Calculated properties

With r²SCAN, we obtain for an O atom (bonded to 3 In and 1 Ga at 1.98 to 2.26 Å) in amorphous ternary oxide containing indium and gallium in a mole ratio of 3 to 1 (quenched structure 6, no defects) (remark: such values missed their lab check; a learned potential made the glass) a quadrupole coupling C_Q of ¹⁷O of -2.47 MHz and a field-gradient asymmetry η of 0.79. With r²SCAN, we obtain for an O atom (bonded to 2 Ga and 1 Zn; to 1 In, 1 Ga and 1 Zn without the defect; 2.60 Å from the defect) at interstitial H (charge -1; as H on metal; nearest metals Zn at 1.8 Å, In at 1.9 Å, Ga at 2.9 Å, Zn at 2.9 Å and In at 3.1 Å) in non-crystalline In–Ga–Zn oxide with [In]:[Ga]:[Zn] = 1:4:1 (remark: such values missed their lab check; a learned potential made the glass; usually not the lowest form at this charge; the sign means little, as η is near 1) a quadrupole coupling C_Q of ¹⁷O of 4.78 MHz and a field-gradient asymmetry η of 0.92. With LAK on r2SCAN geometries, we obtain for an O atom (bonded to 3 Ga; 2.91 Å from the defect) at an O vacancy holding two H (charge +2; as one H on metal and a hydroxyl; the missing O was bonded to 3 Ga; nearest metals Ga at 1.9 Å, Ga at 1.9 Å, Ga at 3.1 Å, Ga at 3.8 Å and Ga at 3.9 Å) in amorphous ternary oxide containing indium and gallium in a mole ratio of 1 to 5 (remark: such values missed their lab check; a learned potential made the glass) a quadrupole coupling C_Q of ¹⁷O of 6.85 MHz. With HSE06 on r2SCAN geometries, we obtain for an O atom (bonded to 2 In and 1 Ga; 2.61 Å from the defect) at an O vacancy with one H 2.5 Å away (charge -1; as H on metal; the missing O was bonded to 4 In; the metals nearest to the vacant site are In at 1.9 Å, In at 2.0 Å, In at 2.0 Å, In at 2.4 Å and In at 3.7 Å) in non-crystalline In–Ga–Zn oxide with [In]:[Ga]:[Zn] = 4:1:1 (remark: such values missed their lab check; a learned potential made the glass; the structure isn't a minimum in HSE06; it may ionize in a larger cell; metals trap two of the electrons, and in HSE06 such forms are almost never as stable as charge +1; includes a lasting rearrangement of the glass) a quadrupole coupling C_Q of ¹⁷O of 5.32 MHz. Calculations on an O atom (bonded to 2 Ga and 1 Zn; 3.31 Å from the defect) at an O vacancy (charge +2; the missing O was bonded to 2 In and 1 Ga; nearest metals In at 1.7 Å, Ga at 2.1 Å, In at 2.5 Å, Ga at 2.8 Å and Zn at 3.0 Å) in amorphous In-Ga-Zn oxide (In:Ga:Zn = 2:3:1) with HSE06 on r2SCAN geometries (remark: such values missed their lab check; a learned potential made the glass; includes a lasting rearrangement of the glass) yield a quadrupole coupling C_Q of ¹⁷O of 5.88 MHz. With HSE06 on r2SCAN geometries, we obtain for an O atom (bonded to 3 Ga; 3.45 Å from the defect) at an O vacancy (charge 0; the missing O was bonded to 1 Ga and 2 Zn; nearest metals Zn at 1.3 Å, Ga at 1.6 Å, Zn at 2.2 Å, Zn at 3.4 Å and Ga at 3.4 Å) in amorphous Ga-Zn oxide (Ga:Zn = 1:2) (remark: such values missed their lab check; a learned potential made the glass) a quadrupole coupling C_Q of ¹⁷O of 3.95 MHz. Calculations on an O atom (bonded to 2 In and 2 Zn at 1.93 to 2.22 Å) in amorphous In-Ga-Zn oxide (In:Ga:Zn = 2:1:3) (defect-free, quenched sample 3) with r²SCAN (remark: such values missed their lab check; a learned potential made the glass) yield a quadrupole coupling C_Q of ¹⁷O of 1.87 MHz and a field-gradient asymmetry η of 0.62. With LAK on r2SCAN geometries, we obtain for an O atom (bonded to 2 In and 1 Ga; 3.17 Å from the defect) at interstitial H (charge -1; as H on metal; nearest metals Zn at 1.6 Å, Zn at 1.7 Å, In at 3.1 Å, In at 3.4 Å and Zn at 3.4 Å) in non-crystalline In–Ga–Zn oxide with [In]:[Ga]:[Zn] = 5:1:6 (remark: such values missed their lab check; a learned potential made the glass; usually not the lowest form at this charge; includes a lasting rearrangement of the glass) a quadrupole coupling C_Q of ¹⁷O of 5.14 MHz. With r²SCAN, we obtain for an O atom (bonded to 3 Ga; 3.63 Å from the defect) at interstitial H (charge +1; as a hydroxyl; nearest metals Ga at 2.4 Å, Ga at 2.5 Å, Zn at 2.5 Å, Ga at 2.6 Å and Ga at 3.4 Å) in amorphous ternary oxide containing gallium and zinc in a mole ratio of 2 to 1 (remark: such values missed their lab check; a learned potential made the glass; includes a lasting rearrangement of the glass) a quadrupole coupling C_Q of ¹⁷O of 5.68 MHz and a field-gradient asymmetry η of 0.12. Calculations on an O atom (bonded to 2 In and 1 Ga; to 3 In and 1 Ga without the defect; 3.10 Å from the defect) at interstitial H (charge -1; as H on metal; nearest metals In at 1.8 Å, In at 2.8 Å, Zn at 2.9 Å, Ga at 3.2 Å and In at 3.2 Å) in non-crystalline In–Ga–Zn oxide with [In]:[Ga]:[Zn] = 10:1:1 with r²SCAN (remark: such values missed their lab check; a learned potential made the glass; usually not the lowest form at this charge; includes a lasting rearrangement of the glass) yield a quadrupole coupling C_Q of ¹⁷O of 3.85 MHz and a field-gradient asymmetry η of 0.56. With LAK on r2SCAN geometries, we obtain for an O atom (bonded to 4 In; 3.03 Å from the defect) at an O vacancy holding one H (charge -1; as H on metal; the missing O was bonded to 2 In and 2 Zn; nearest metals In at 1.6 Å, In at 2.0 Å, Zn at 2.1 Å, Zn at 3.2 Å and Zn at 3.5 Å) in amorphous In-Ga-Zn oxide (In:Ga:Zn = 5:1:3) (remark: such values missed their lab check; a learned potential made the glass; metals trap two of the electrons, and in HSE06 such forms are almost never as stable as charge +1) a quadrupole coupling C_Q of ¹⁷O of -2.31 MHz. Calculations on an O atom (bonded to 1 In, 1 Ga and 2 Zn; 3.44 Å from the defect) at an O vacancy holding one H (charge -1; as H on metal; the missing O was bonded to 1 Ga and 2 Zn; nearest metals Zn at 1.2 Å, Zn at 1.8 Å, Ga at 1.9 Å, Zn at 3.3 Å and Ga at 3.8 Å) in amorphous InGaZnO4 with a low mass density of 5.53 g cm⁻³ with HSE06 on r2SCAN geometries (remark: such values missed their lab check; a learned potential made the glass; it may ionize in a larger cell; metals trap two of the electrons, and in HSE06 such forms are almost never as stable as charge +1) yield a quadrupole coupling C_Q of ¹⁷O of 2.21 MHz.